Simulation summary

Within rev-vdW-DF2, the band of the Si-O stretch of OH bonded to Ru and Si (one mode per cell) at the reacting site after the step O-H* + Ru(EtCp)(dmpd) → O-Ru(EtCp)* + Hdmpd (dmpd = 2,4-dimethylpentadienyl) on OH-terminated α-cristobalite SiO2(101) with 4.9 single Si-OH groups per nm² (1.6 nm² per periodic cell) (remark: not checked against measurements; the product may have lower forms) is found to have an IR intensity per cell with the field normal to the surface of 39 km/mol.